Simulation summary

DD-PBE0 on HSE06 geometries run on monoclinic HfO2 (space group P21/c), interstitial Ti, charge +3, spin 1/2, about C1 symmetry, nucleus: O with 1 Ti at 1.95 Å and 3 Hf at 2.13 to 2.23 Å, 1.95 Å from the atom with the most spin finished: isotropic ¹⁷O hyperfine coupling a = -2.04 MHz, axial ¹⁷O hyperfine coupling b (A∥ = a + 2b) = -6.90 MHz, quadrupole coupling eQVzz/h of ¹⁷O = -0.76 MHz, net spin on the atom (in its Voronoi cell) = 0.045 electrons
PBEsol on HSE06 geometries run on α-quartz silica, Si_i center, charge +3, spin 1/2, about C1 symmetry, nucleus: O with 2 Si at 1.58 to 1.67 Å, 1.58 Å from the atom with the most spin (remark: this charge is never the stable one) finished: isotropic ¹⁷O hyperfine coupling a = -76.6 MHz, axial ¹⁷O hyperfine coupling b (A∥ = a + 2b) = -9.04 MHz, quadrupole coupling eQVzz/h of ¹⁷O = -4.88 MHz, net spin on the atom (in its Voronoi cell) = 0.049 electrons